First-principles data

Crystal; Symmetry; Case; Theory; Result
hexagonal Cr1 Ir5; #189; -; PBEsol+SOC; density of states within about 0.2 eV of the Fermi level 0.853 states/eV per atom
NiAs-type NbS; -; uniaxial [1-100] strain of +2%; r²SCAN+SOC; "density of states within about 0.2 eV of the Fermi level 0.640 states/eV per atom; mean Fermi velocity 5.372 10⁵ m/s; energy relative to the unstrained cell 3.101 meV/atom; uniaxial stress, positive in tension 3.455 GPa"
tetragonal Ag2 Pd1 Y3; #123; same cell size and shape as Y3PdZn2; TPSS; density of states within about 0.2 eV of the Fermi level 0.750 states/eV per atom
monoclinic Mn1 S4 Sn1; #10; strained +1.5% in shear between [010] and [001]; DFT-r2SCAN; "density of states within about 0.2 eV of the Fermi level 0.044 states/eV per atom; spin polarisation near the Fermi level 35.40 %; largest spin moment on one atom 3.205 μB"
tetragonal Ag1 Cu1 Ge2 Sr1; #119; -; DFT-PBEsol; "density of states within about 0.2 eV of the Fermi level 0.312 states/eV per atom; shear modulus (Hill average) 39.06 GPa; Young's modulus (Hill average) 100.3 GPa; elastic constant C11 137.5 GPa; elastic constant C12 28.76 GPa; elastic constant C13 57.95 GPa"
rhombohedral B1 Zr2; #166; -; DFT-HSE06; density of states within about 0.2 eV of the Fermi level 0.418 states/eV per atom
tetragonal Ge1 Hf1 Zr1; #129; -; DFT-r2SCAN; density of states within about 0.2 eV of the Fermi level 0.610 states/eV per atom
NdIr2; Fd-3m; -; DFT-PBEsol; "density of states within about 0.2 eV of the Fermi level 2.261 states/eV per atom; spin polarisation near the Fermi level 81.88 %; largest spin moment on one atom 3.147 μB"
tetragonal Cu1 Zn2; #129; (001) plane strained biaxially by -3.6%; DFT-PBEsol; density of states within about 0.2 eV of the Fermi level 0.216 states/eV per atom
rhombohedral As2 Ga1 In4 N3; #160; -; DFT-PBEsol; density of states within about 0.2 eV of the Fermi level 0.198 states/eV per atom
rhombohedral Ba1 Ga1 Ni1 Pd1; #160; -; DFT-PBEsol; "density of states within about 0.2 eV of the Fermi level 0.518 states/eV per atom; mean Fermi velocity 4.306 10⁵ m/s; shear modulus (Hill average) 22.92 GPa; Young's modulus (Hill average) 61.07 GPa; elastic constant C11 119.0 GPa; elastic constant C12 53.94 GPa"
rhombohedral Au1 La1 Pt1 Zn1; #160; -; vdW-DF-C09; "density of states within about 0.2 eV of the Fermi level 0.447 states/eV per atom; mean Fermi velocity 6.178 10⁵ m/s"
cubic antiperovskite Ca3AuN; -; uniaxial [001] strain of -1.2%; DFT-r2SCAN; "density of states within about 0.2 eV of the Fermi level 0.496 states/eV per atom; energy relative to the unstrained cell 1.106 meV/atom; uniaxial stress, positive in tension -1.349 GPa"
cubic Co1 Mg1; #221; -; LAK; "density of states within about 0.2 eV of the Fermi level 0.485 states/eV per atom; mean Fermi velocity 7.332 10⁵ m/s; spin polarisation near the Fermi level -33.81 %; largest spin moment on one atom 1.867 μB"
AgIn; P4/nmm; -; AM05; density of states within about 0.2 eV of the Fermi level 0.401 states/eV per atom
Ta3C2; P-3m1; -; vdW-DF3-opt2; density of states within about 0.2 eV of the Fermi level 0.558 states/eV per atom
tetragonal Bi3 Ga1 Mn2; #115; -; r²SCAN+rVV10; "density of states within about 0.2 eV of the Fermi level 0.522 states/eV per atom; spin polarisation near the Fermi level -33.95 %; largest spin moment on one atom 4.120 μB"
trigonal C3 Cr1 Si1 Ti1; #156; -; r²SCAN+SOC; "density of states within about 0.2 eV of the Fermi level 0.195 states/eV per atom; largest spin moment on one atom 2.122 μB; largest orbital moment on one atom, in size 0.020 μB"
tetragonal Ga4 Sc1 V2; #139; -; DFT-HSE06; density of states within about 0.2 eV of the Fermi level 0.321 states/eV per atom
Cu2OSe; I-42d; -; DFT-PBEsol; density of states within about 0.2 eV of the Fermi level 0.876 states/eV per atom
tetragonal Ag1 Au5 Pt2; #139; uniaxial [110] strain of -2%; DFT-r2SCAN; "density of states within about 0.2 eV of the Fermi level 0.374 states/eV per atom; energy relative to the unstrained cell 0.855 meV/atom; uniaxial stress, positive in tension -0.848 GPa"
V3PdCu; I4mm; -; DFT (LDA); density of states within about 0.2 eV of the Fermi level 0.888 states/eV per atom
WPt; Amm2; -; r²SCAN+rVV10; density of states within about 0.2 eV of the Fermi level 0.528 states/eV per atom
orthorhombic Au1 In1 Sn1 Zr1; #47; -; HSEsol+SOC; "density of states within about 0.2 eV of the Fermi level 0.361 states/eV per atom; mean Fermi velocity 6.568 10⁵ m/s"